Q: What does PBE0-D3(BJ) give for gaseous LaH3?
A: The dipole moment is 4.40 D, the HOMO energy is -6.70 eV, the computed HOMO-LUMO gap is 4.85 eV, the zero-point energy is 32.3 kJ/mol, the standard entropy at 298 K is 248 J/(mol K) and the harmonic wavenumber of the strongest infrared band is 1326 cm-1.

Q: What does ωB97M-V without VV10//ωB97X-D3(BJ) give for gaseous GeH(vinyl) (name: hydrido(vinyl)germanium)?
A: The dipole moment is 1.10 D.

Q: What does ωB97M-V without VV10//ωB97X-D3(BJ) give for gaseous AlF2Br (name: bromodifluoroaluminium)?
A: The dipole moment is 0.72 D.

Q: What does PBE0-D3(BJ) give for gaseous GaHBr2?
A: The dipole moment is 1.45 D, the HOMO energy is -8.46 eV, the computed HOMO-LUMO gap is 6.63 eV, the zero-point energy is 22.7 kJ/mol, the standard entropy at 298 K is 322 J/(mol K) and the harmonic wavenumber of the strongest infrared band is 599 cm-1.

Q: What does PBE0-D3(BJ) give for gaseous SiH3Br?
A: The dipole moment is 1.25 D, the HOMO energy is -8.46 eV, the computed HOMO-LUMO gap is 7.80 eV, the zero-point energy is 67.2 kJ/mol, the standard entropy at 298 K is 263 J/(mol K) and the harmonic wavenumber of the strongest infrared band is 921 cm-1.

Task: estimate the scalar-relativistic r²SCAN result for an isolated neutral He–N atom pair (lowest electronic state located, positive if the negative end points away from N).
Answer: dipole moment (0.6 Å apart) -2.52 D, dipole moment (0.7 Å apart) -2.56 D, dipole moment (0.8 Å apart) -2.48 D, dipole moment (0.9 Å apart) -2.31 D, dipole moment (1 Å apart) -2.07 D and dipole moment (1.1 Å apart) -1.81 D

Task: estimate the ωB97M-V without VV10//ωB97X-D3(BJ) result for gaseous Ge(OH)2 (name: dihydroxogermanium).
Answer: dipole moment 2.03 D

Q: What does ωB97M-V without VV10//ωB97X-D3(BJ) give for gaseous MeNHNH2 (name: methylhydrazine)?
A: The dipole moment is 1.74 D and the mean static electronic polarizability is 5.26 Å³.

Task: estimate the ωB97M-V without VV10//ωB97X-D3(BJ) result for gaseous PbH4 (name: lead tetrahydride).
Answer: dipole moment 0.00 D

Q: What does ωB97M-V without VV10//ωB97X-D3(BJ) give for gaseous La(OMe)3 (name: trimethoxolanthanum)?
A: The dipole moment is 2.10 D.

Q: What does scalar-relativistic r²SCAN give for an isolated neutral As–Ba atom pair (lowest electronic state located, positive if the negative end points away from Ba)?
A: The dipole moment (0.7 Å apart) is 0.64 D, the dipole moment (0.8 Å apart) is 1.24 D, the dipole moment (0.9 Å apart) is 2.21 D, the dipole moment (1 Å apart) is 3.04 D, the dipole moment (1.1 Å apart) is 3.42 D and the dipole moment (1.2 Å apart) is 3.47 D.

Task: estimate the ωB97X-D3(BJ) result for gaseous Ir(C2H4)2(CH3O).
Answer: dipole moment 1.19 D

Q: What does scalar-relativistic r²SCAN give for an isolated neutral Fe–Bi atom pair (lowest electronic state located, positive if the negative end points away from Bi)?
A: The dipole moment (0.8 Å apart) is 0.07 D, the dipole moment (0.9 Å apart) is 1.54 D, the dipole moment (1 Å apart) is -1.45 D, the dipole moment (1.1 Å apart) is -0.54 D, the dipole moment (1.2 Å apart) is -0.52 D and the dipole moment (1.3 Å apart) is -0.03 D.

Task: estimate the PBE0-D3(BJ) result for gaseous BMe2Br.
Answer: dipole moment 1.79 D, HOMO energy -7.84 eV, computed HOMO-LUMO gap 6.95 eV, zero-point energy 203.6 kJ/mol, standard entropy at 298 K 332 J/(mol K) and harmonic wavenumber of the strongest infrared band 1073 cm-1

Q: What does PBE0-D3(BJ) give for gaseous Co(dmamp)3 (dmamp: 1-dimethylamino-2-methyl-2-propoxo) (remark: a ground state's spin is unsure)?
A: The dipole moment is 0.81 D, the HOMO energy is -5.94 eV, the computed HOMO-LUMO gap is 3.92 eV, the zero-point energy is 1578.2 kJ/mol, the standard entropy at 298 K is 817 J/(mol K) and the harmonic wavenumber of the strongest infrared band is 3007 cm-1.

Q: What does scalar-relativistic r²SCAN give for an isolated neutral P–Ar atom pair (lowest electronic state located, positive if the negative end points away from Ar)?
A: The dipole moment (0.15 Å apart) is -0.85 D, the dipole moment (0.2 Å apart) is -1.68 D, the dipole moment (0.25 Å apart) is -2.11 D, the dipole moment (0.3 Å apart) is -2.44 D, the dipole moment (0.35 Å apart) is 0.37 D and the dipole moment (0.4 Å apart) is 0.74 D.

Task: estimate the rev-vdW-DF2 result for gaseous Co(acac)(tfac)2 (from the crystal with space group P212121, 4 formula units per primitive cell).
Answer: dipole moment 0.70 D and mean Co-O bond length 1.883 Å

Task: estimate the ωB97X-D3(BJ) result for gaseous IrH2(C2H4)(acac) (acac: acetylacetonate).
Answer: dipole moment 2.76 D

Q: What does ωB97M-V without VV10//ωB97X-D3(BJ) give for gaseous InCl3(NCMe) (name: (acetonitrile)trichloroindium)?
A: The dipole moment is 9.38 D.

Task: estimate the PBE0-D3(BJ) result for gaseous SnMe3(NEtMe).
Answer: dipole moment 0.82 D, HOMO energy -5.69 eV, computed HOMO-LUMO gap 5.34 eV, zero-point energy 571.8 kJ/mol, standard entropy at 298 K 498 J/(mol K) and harmonic wavenumber of the strongest infrared band 775 cm-1

Task: estimate the PBE0-D3(BJ) result for gaseous AsMe2(nPr).
Answer: dipole moment 0.95 D, HOMO energy -6.48 eV, computed HOMO-LUMO gap 6.32 eV, zero-point energy 441.0 kJ/mol, standard entropy at 298 K 407 J/(mol K) and harmonic wavenumber of the strongest infrared band 3116 cm-1

Q: What does scalar-relativistic r²SCAN give for an isolated pair of neutral As and Hg atoms (lowest electronic state found, positive if the Hg end is positive)?
A: The dipole moment (1.4 Å apart) is 0.99 D, the dipole moment (1.5 Å apart) is 1.30 D, the dipole moment (1.6 Å apart) is 1.57 D, the dipole moment (1.8 Å apart) is 2.02 D, the dipole moment (2 Å apart) is 2.38 D and the dipole moment (2.2 Å apart) is -0.19 D.

Q: What does scalar-relativistic r²SCAN give for an isolated pair of neutral As and In atoms (lowest electronic state found, positive if the In end is positive)?
A: The dipole moment (2.2 Å apart) is 1.86 D and the dipole moment (2.4 Å apart) is 2.33 D.

Task: estimate the PBE0-D3(BJ) result for gaseous InCl2(OtBu).
Answer: dipole moment 2.56 D, HOMO energy -8.17 eV, computed HOMO-LUMO gap 5.79 eV, zero-point energy 334.6 kJ/mol, standard entropy at 298 K 451 J/(mol K) and harmonic wavenumber of the strongest infrared band 1212 cm-1